formula; symmetry; functional; energy spacing of the two uppermost valence bands [eV]
WTe2 (tungsten(IV) telluride); No. 187; r2SCAN+rVV10; 1.68
KSnP; No. 160; r2SCAN+rVV10; 0.72
Y2ZrSe5; No. 63; r2SCAN+rVV10; 0.68
NaCu2AsSe4; No. 121; r²SCAN; 0.08
NaCaBe2(BO3)2F; No. 9; r²SCAN; 0.03
Rb2PtSe2; Immm; r2SCAN+rVV10; 0.70
K3BiTa2O9; No. 164; r²SCAN; 0.00
Ba2AgAs; No. 166; r2SCAN+rVV10; 0.01
C8HN4O2Rb; P21/c; r2SCAN+rVV10; 0.00
Cs2Pb(CO3)2; No. 166; r²SCAN; 0.05
FrTl(SO4)2; R-3; r²SCAN; 0.00
ZnTeO4; No. 15; r²SCAN; 0.00
Cs2SrPbF6; No. 225; r²SCAN; 2.12
Pb4GeTe5; No. 79; r2SCAN+rVV10; 0.11
C12H10Cl2N2O2; No. 2; r2SCAN+rVV10; 0.13
YH2Br; No. 164; r2SCAN+rVV10; 1.65
TlSmS2; R-3m; r2SCAN+rVV10; 1.07
La3AlSe6; No. 36; r2SCAN+rVV10; 0.05
K2LiBi; No. 63; r2SCAN+rVV10; 0.06
K2RaSnTe4; No. 121; r2SCAN+rVV10; 0.20
PbZn4SiTeO10; No. 62; r²SCAN; 0.00
CaPtTeO6; No. 149; r²SCAN; 0.09
LiAuF5; P-1; r²SCAN; 0.10
alpha-tetraphosphorus trisulfide diiodide; -; r2SCAN+rVV10; 0.01
C17H14FIO2S; No. 2; r2SCAN+rVV10; 0.03
Te2O3F3; No. 148; r2SCAN+rVV10; 0.03
CH7N3O4S; No. 14; r2SCAN+rVV10; 0.00
Na6TeO6 (sodium orthotellurate); No. 148; r²SCAN; 0.00
C28H24O4; No. 2; r2SCAN+rVV10; 0.93
C5H10; No. 14; r2SCAN+rVV10; 0.00
KCdZnCl5; No. 15; r2SCAN+rVV10; 0.06
CaSb3O4Br3; No. 107; r2SCAN+rVV10; 0.62